Calculated properties

compound & symmetry & system & theory & result \\
\hline
B4As3Sb & Cm, No. 8 & - & PBEsol & cell length a 11.47 Å; cell parameter along the b axis 3.459 Å; cell parameter along the c axis 6.001 Å; ρ 5.519 g/cc; mean distance to the closest neighbouring atom 2.084 Å; lattice angle β of the conventional cell 99.98 ° \\
WSeS & - & freestanding sheet, uniaxial Δa/a0 = +2.25% at fixed transverse dimensions, with a the shortest lattice vector & PBEsol & calculated minimum direct band gap 1.509 eV \\